## K2Sc2PaS6 in C2/m
r2SCAN+rVV10 results
mean atoms-in-molecules (AIM) charge on K: 0.82 e
mean atoms-in-molecules (AIM) charge on Sc: 1.88 e
mean atoms-in-molecules (AIM) charge on Pa: 2.24 e
mean atoms-in-molecules (AIM) charge on S: -1.27 e

## Ac6AsP5 in C2/m, #12
r2SCAN+rVV10 results
mean atoms-in-molecules (AIM) charge on Ac: 1.87 e
mean atoms-in-molecules (AIM) charge on As: -1.82 e
mean atoms-in-molecules (AIM) charge on P: -1.88 e

## Y5NiIr4 in P4/mmm, #123
r2SCAN results
distance between the nearest yttrium and iridium atoms: 2.93 angstrom
distance between the nearest yttrium and nickel atoms: 2.94 angstrom

## BaCa2Pt2 in I4/mmm, #139
r2SCAN results
total DOS at the Fermi energy calculated with SOC: 0.53 per eV per atom

## BaAg2SiF8 in P2/m, #10
r2SCAN results
principal component of the electric field gradient at the silicon site: 0.58 ×10²¹ V/m²
EFG asymmetry parameter η at the Si site: 0.83

## Ca4RhPd in C2/c
r2SCAN results
average Bader volume of Ca: 18.1 Å³
average Bader volume of Rh: 40.3 Å³
average Bader volume of Pd: 52.0 Å³

## BaSrMgSi2O7 in P21, #4
r2SCAN results
single-crystal elastic constant C46: 0.5 GPa

## Cs3PrEr2Te6 in C2/m, #12
r2SCAN+rVV10 results
average Bader volume of Cs: 39.9 Å³
average Bader volume of Pr: 22.3 Å³
average Bader volume of Er: 17.3 Å³
average Bader volume of Te: 49.1 Å³

## Sr3YFe2O9 in P-3m1, #164
r2SCAN+U results
average Bader volume of Sr: 16.2 Å³
average Bader volume of Y: 11.3 Å³
average Bader volume of Fe: 6.5 Å³
average Bader volume of O: 12.9 Å³

## Ca2YbSbO6 in Pc
r2SCAN results
total magnetic moment per atom: 0.10 μ_B/atom

## C20H25NO5 in P1
r2SCAN+rVV10 results
single-crystal elastic constant C24: 2.8 GPa
single-crystal elastic constant C25: -0.9 GPa
single-crystal elastic constant C26: -1.4 GPa
single-crystal elastic constant C34: 3.0 GPa
single-crystal elastic constant C35: -0.4 GPa
single-crystal elastic constant C36: -0.6 GPa

## MgInAlF6 in P312, #149
r2SCAN results
fluorine 2p occupation number per atom: 5.7
normalized first moment of the occupied F 2p projected density of states about the VBM: -4.37 eV